Relaxed structures from a DFT study of the reaction Rh(PF3)* → Rh* + PF3* on Al/Rh-terminated RhAl(110) precovered with 7.9 P per nm²

They can include metastable forms and reference structures, such as a clean host or a free molecule. Learned potentials proposed many of the starting structures, and made any amorphous part.

A slab (Al32P8Rh32), relaxed in rev-vdW-DF2 with the first 32 atoms held:
72
Lattice="10.3569 0 0 -3.4523 9.7646 0 0 0 25" pbc="T T F"
Rh 0.863 1.221 6
Al 3.452 1.221 6
Rh 6.042 1.221 6
Al 8.631 1.221 6
Al 0 3.662 6
Rh 2.589 3.662 6
Al 5.178 3.662 6
Rh 7.768 3.662 6
Rh -0.863 6.103 6
Al 1.726 6.103 6
Rh 4.315 6.103 6
Al 6.905 6.103 6
Al -1.726 8.544 6
Rh 0.863 8.544 6
Al 3.452 8.544 6
Rh 6.042 8.544 6
Al 0 0 8.114
Rh 2.589 0 8.114
Al 5.178 0 8.114
Rh 7.768 0 8.114
Rh -0.863 2.441 8.114
Al 1.726 2.441 8.114
Rh 4.315 2.441 8.114
Al 6.905 2.441 8.114
Al -1.726 4.882 8.114
Rh 0.863 4.882 8.114
Al 3.452 4.882 8.114
Rh 6.042 4.882 8.114
Rh -2.589 7.324 8.114
Al 0 7.324 8.114
Rh 2.589 7.324 8.114
Al 5.179 7.324 8.114
Rh 0.862 1.22 10.191
Al 3.453 1.209 10.239
Rh 6.041 1.229 10.226
Al 8.634 1.224 10.236
Rh 2.604 3.657 10.2
Al 5.188 3.666 10.236
Rh 7.78 3.663 10.225
Rh -0.871 6.096 10.222
Al 1.714 6.104 10.231
Rh 4.304 6.118 10.198
Al 6.906 6.102 10.234
Al -1.728 8.535 10.24
Rh 0.845 8.55 10.188
Rh 6.044 8.533 10.195
Al 3.448 8.561 10.234
Al 0.006 3.672 10.261
Rh 7.775 0.023 12.308
Al 1.723 2.45 12.319
Rh 4.322 2.446 12.345
Rh 9.482 2.429 12.334
Rh 6.029 4.823 12.317
Al 3.494 4.919 12.319
Rh 0.885 4.964 12.334
Rh -2.574 7.294 12.332
Rh 2.502 7.411 12.274
Rh -0.863 9.714 12.317
Al 6.906 9.745 12.307
Al 5.165 0.009 12.421
Al -1.707 4.868 12.449
Al -0.016 7.328 12.433
Al 5.172 7.277 12.382
Al 6.938 2.387 12.457
P 5.543 3.503 14.256
P 3.477 6.701 14.287
P 2.137 4.961 14.394
P 1.586 0.176 14.463
P -0.301 1.549 14.464
P 3.401 3.005 14.538
P 7.168 8.122 14.478
P 5.265 9.493 14.473
